First-principles data

## PoAlGaTe4 (I-4)
HSE06 results
calculated band gap: 2.02 eV

## ScInTe3 (P21/m)
DD-r2SCANH results
calculated smallest direct gap: 1.447 eV